[r2SCAN+U] Ni2Ba2O5 in Aea2: mass density = 4.68 g cm⁻³, formation energy with respect to competing phases = 191 meV per atom
[r2SCAN+U] Mn2MoF7 in C2221, (110) surface: surface energy σ = 0.67 J m-2
[r2SCAN+rVV10] AlZr4Sb5 in P2_1: mass density = 7.19 g cm⁻³, cohesive energy (E_coh) = 4.81 eV per atom, density of states at the Fermi energy = 0.497 per eV per atom
[r2SCAN] Co2Nb2BaAs4 in Amm2: calculated Eg = 0.00 eV